We ran hybrid DFT (HSE06) on TiNiAl2 (110) [#123] (6.0 Å film) and found that its calculated band gap is 0.0 eV.
We ran hybrid DFT (HSE06) on ScZrZn3 [Cmcm] and found that its calculated band gap is 0.0 eV.
We ran r2SCANh on Ba8SiGeBr8 [#2] and found that its calculated band gap is 1.1 eV.
We ran DFT (r2SCAN) on SrMgPd (100) [#62] (11.3 Å film) and found that its calculated band gap is 0.0 eV.
When LaScPt2Zn (100) [#119] (6.1 Å film) is calculated with MS-B86bl, the calculated band gap is 0.0 eV.
We ran HISS+SOC on a thin (110)-oriented layer of TiRuRhZn (about 9 Å thick, with Co for the outermost Rh) and found that its calculated band gap is 0.0 eV.
We ran hybrid DFT (HSE06) on Ti8Nb (001) [#139] (4.0 Å film) and found that its calculated band gap is 0.0 eV.
We ran DFT (PBEsol) on TiTaW (11-20) [#156] (9.0 Å film) and found that its calculated band gap is 0.0 eV.